First-principles data

## Ti2RuNiAl2 in P-6m2
r²SCAN results
heat of formation: -0.54 eV/atom

## InGa3P3As in Amm2, -1% uniaxial strain along [001]
DFT-LDA results
calculated direct gap Eg,dir: 0.760 eV